H2 on 1 ML fcc-site H preadsorbed on Ru(0001), coverage 0.99 per nm², intact | r2SCAN+rVV10 | minimum nonbonded H(ads)···Ru(surf) distance: 3.38 angstrom | largest H-H bond length change upon adsorption: 0.002 angstrom